DFT results

CaAlNpO6 (P-31c); r²SCAN shifted to the HSE06 gap; refractive index at 589 nm (across c): 2.22; refractive index at 589 nm (along c): 2.03
Cs2Mg2Po3 (C2/m); r²SCAN shifted to the HSE06 gap + SOC; refractive index at long wavelengths: 2.39; electronic permittivity: 5.71; refractive index at 589 nm: 2.65; birefringence at long wavelengths: 0.049; birefringence at 589 nm: 0.129; onset of direct absorption at 1 per μm: 1.44 eV
V2CoRh (P4/mmm); r²SCAN; volume: 12.6 Å³/atom
Ni2LaGe (No. 166); r²SCAN; plasma frequency: 4.82 eV; rms Fermi velocity: 5.25 ×10⁵ m/s; resistivity times mean free path: 12.2 ×10⁻¹⁶ Ω m²; lowest plasma frequency: 3.07 eV; highest plasma frequency: 5.49 eV; resistivity times mean free path along best axis: 9.45 ×10⁻¹⁶ Ω m²